Ru2TaMg (Fm-3m, No. 225) by r2SCAN -> optical reflectivity R at 450 nm 47 %, optical reflectivity R at 550 nm 48 %, optical reflectivity R at 633 nm 52 %, optical reflectivity R at 650 nm 51 %
NaCu3Ru4O12 (Im-3) by r2SCAN+U -> optical reflectivity R at 450 nm 34 %, optical reflectivity R at 550 nm 26 %, optical reflectivity R at 633 nm 30 %, optical reflectivity R at 650 nm 29 %